{"compound": "a Si dangling bond (backed by three C) near the interface of nitrided SiO2 on the polar faces of 4H-SiC", "system": "0.7 Å into the 4H-SiC from interface 1, the Si face, (0001), of 4H-SiC against nitrided SiO2, total charge -1, reaction: Si-H → bare Si + H in a nearby bond", "method": "DFT-HSE06", "remark": "one path at one site in one model; this method missed its lab check", "energy of the transition state relative to the final state [eV]": 0.04}
{"compound": "As dangling bond with one As, one Ga and one In back-bond near the Al₂O₃/As-terminated In₀.₅Ga₀.₅As(001) interface", "system": "1.4 Å into the In0.5Ga0.5As from interface 2, the lower As-terminated (001) face of In0.5Ga0.5As against Al2O3, total charge 0, reaction: among the atoms of As• + H2S, a step that forms As-S", "method": "HISS", "remark": "one path at one site in one model; a more direct path may be much lower; a doubtful saddle; no saddle lies above both ends; not checked against measurements", "energy of the transition state relative to the final state [eV]": 0.28}
{"compound": "hydroxylated β-Ga₂O₃(010) with 5.8 terminal and 5.8 bridging OH/nm²", "system": "reaction O-H* + Ta(NMe2)5 → O-Ta(NMe2)4* + HNMe2 (first ligand exchange), 1.37 nm² supercell", "method": "HSE06-D3(BJ)//r2SCAN+rVV10", "remark": "r2SCAN+rVV10 missed its lab check on barriers; other bonds change too", "activation energy of the reverse reaction starting from the adsorbed products [eV]": 0.62}
{"compound": "bare InAs(111)B surface in its (2×2) phase", "system": "reaction In(CH3)3(g) → In(CH3)2* + CH3* (dissociative adsorption) at two atoms of one trimer (bare As and bare As), 1.92 nm² supercell", "method": "rev-vdW-DF2//r2SCAN+rVV10", "remark": "r2SCAN+rVV10 missed its lab check on barriers; other bonds change too", "ΔE‡_rev [eV]": 0.85}
{"compound": "Ge(110) whose top-layer Ge atoms each carry one F", "system": "etch step (*Ge)GeF3 + H(g) → *Ge• + GeHF3(g) (H• breaking the last Ge-Ge back bond; once the site has reacted with 2 F2), 1.36 nm² supercell", "method": "r2SCAN+rVV10", "remark": "this method missed its lab check on barriers; a barrierless path may exist; other bonds change too; semilocal DFT tends to lower or remove radicals' barriers", "E_a,rev (from the adsorbed products) [eV]": 2.64, "max_(i<j) (E_j − E_i) along the reaction path, including desorption [eV]": 0.71}
{"compound": "a Si dangling bond (backed by three Si) near the interface of HfO2 on Si(001)", "system": "0.7 Å into the Si from interface 2, the lower (001) face of Si against HfO2, total charge 0, reaction: Si-H → H in one of that atom's back bonds", "method": "HISS", "remark": "one path at one site in one model; the products have a lower arrangement; the same calculation in HSE06 missed its lab check", "energy of the transition state relative to the final state [eV]": 0.09, "total-energy change from initial to final state [eV]": 1.33}
{"compound": "noncrystalline SiO₂ surface with 4.1 OH per 100 Å²", "system": "etch step (*O)SiF3 + SF4(g) → *OSF3 + SiF4(g) (SF4 breaking the last Si-O back bond; once the site has reacted with 2 HF), reaction site: Si, initial bonds to F: 1.56, 1.57 and 1.57 Å, to O: 1.60 Å, bond broken: 1.60 Å, cell area: 1.45 nm²", "method": "HSE06-D3(BJ)//r2SCAN+rVV10 with a CCSD(T) cluster correction", "remark": "r2SCAN+rVV10 missed its lab check on barriers; one patch of a glass that a learned potential made; one site of one small amorphous model; the surface is metastable, as it has a lower form", "reverse barrier height measured from the adsorbed product state [eV]": 0.26}
{"compound": "O vacancy near the o-Hf₀.₅Zr₀.₅O₂(100)/a-Al₂O₃ interface", "system": "2.3 Å into the amorphous Al2O3 from interface 1, total charge +1, reaction: H in the O vacancy → the vacancy + H on a nearby anion", "method": "DFT-HSE06", "remark": "one path at one site in one model; the products have a lower arrangement; not checked against measurements", "energy of the transition state relative to the final state [eV]": 0.97, "total-energy change from initial to final state [eV]": 2.40}
{"compound": "O vacancy near the amorphous Al₂O₃/amorphous SiO₂ interface", "system": "6.1 Å into the amorphous SiO2 from interface 1, total charge 0, reaction: among the atoms of Si-Si + H2O, a step that breaks O-H and forms Si-H", "method": "DFT-r2SCAN", "remark": "one path at one site in one model; a more direct path may be much lower; may include a change elsewhere in the stack; the top is that of the reactants' approach, before the bond breaks; the bond breaks after this top; not checked against measurements", "energy of the transition state relative to the final state [eV]": 3.51}
{"compound": "clean (110) AlAs", "system": "reaction GaCl3(g) → GaCl2* + Cl* (dissociative adsorption; GaCl2 goes to the As atom and Cl to the Al atom) at two bonded surface atoms (bare Al and bare As), cell area 1.36 nm²", "method": "RPBE//r2SCAN+rVV10", "remark": "r2SCAN+rVV10 missed its lab check on barriers; other bonds change too; the saddle may be that of another motion", "barrier ΔE‡ to the back reaction [eV]": 0.19}
{"compound": "HfO₂(001) (monoclinic phase, bare surface)", "system": "etch step *HfF2 + HF(g) → *HfF2-F + H (on 1 O), where F is shared with Hf (HF splitting its H-F bond; once the site has reacted with 2 HF), 1.06 nm² supercell", "method": "ωB97M-V//r2SCAN+rVV10", "remark": "not checked against measurements; a barrierless path may exist; a higher saddle may lie on the way; a lower path may exist; the product is barely a minimum; the saddle covers only a later part of the step; the saddle covers only part of the step; the saddle may be that of another motion; the surface is metastable, as it has a lower form", "activation barrier in the reverse direction [eV]": 0.00}
{"compound": "slab of Si(110) whose top-layer atoms are each capped with one H", "system": "etch step (*Si)SiF3 → *SiF + SiF2(g) (SiF2 leaving; once the site has reacted with 2 HF), cell area 1.25 nm²", "method": "r2SCAN+rVV10", "remark": "this method missed its lab check on barriers; a lower path may exist; may include the relief of strain in an etched pit", "reverse barrier height measured from the adsorbed product state [eV]": 1.07}
{"compound": "diamond(111) fully terminated by F, one per top-layer C atom", "system": "etch step (*C)3CF + F(g) → (*C)2CF2 + *C• (F• breaking the C-C back bond), 0.88 nm² supercell", "method": "HSE06-D3(BJ)//r2SCAN+rVV10 with a ωB97M-V cluster correction", "remark": "r2SCAN+rVV10 missed its lab check on barriers; its electronic state is in doubt; semilocal DFT tends to lower or remove radicals' barriers", "activation barrier in the reverse direction [eV]": 1.29}
{"compound": "AlN(0001), with three F for every four top Al atoms", "system": "etch step *AlF + HF(g) → *AlF-F + H (on 1 N) (HF splitting its H-F bond), at a site with one Al that starts bonded to F at 1.67, N at 1.91, N at 1.93 and N at 1.93 Å, 1.00 nm² cell", "method": "HSE06-D3(BJ)//r2SCAN+rVV10", "remark": "not checked against measurements; a higher saddle may lie on the way; the polar slab has an unscreened field; the saddle covers only a later part of the step; the saddle covers only part of the step", "backward activation energy E_a,b [eV]": 0.81}
{"compound": "hydroxylated wurtzite ZnO(10-10), with 3.0 terminal OH, 3.0 bridging OH and 3.0 H2O per nm²", "system": "reaction O-H* + ZrCp(NMe2)3 → O-Zr(C5H5)(NMe2)2* + HNMe2 (first ligand exchange), 1.34 nm² cell", "method": "RPBE//r2SCAN+rVV10", "remark": "r2SCAN+rVV10 missed its lab check on barriers; a higher saddle may lie on the way; the saddle covers only a later part of the step; the saddle covers only part of the step; the saddle may be that of another motion", "activation energy of the reverse reaction starting from the adsorbed products [eV]": 0.24}
{"compound": "Mo₂N(001) (β phase, bare surface)", "system": "etch step *NH + HCl(g) → Cl (on 2 Mo) + *NH-H (HCl splitting its H-Cl bond; once the site has reacted with 1 HCl), 1.44 nm² supercell", "method": "rev-vdW-DF2//r2SCAN+rVV10", "remark": "not checked against measurements; a barrierless path may exist; a higher saddle may lie on the way; a lower path may exist; its electronic state is in doubt; r2SCAN+rVV10's magnetism here may be an artefact; the saddle covers only a later part of the step; the saddle covers only part of the step; the surface is metastable, as it has a lower form", "activation barrier in the reverse direction [eV]": 0.29}